Simulation summary

Calculations on Li4GeS3O [Cmc21] with DFT (PBE) yield an average distance between S and its 5 nearest neighbours of 2.431 Å.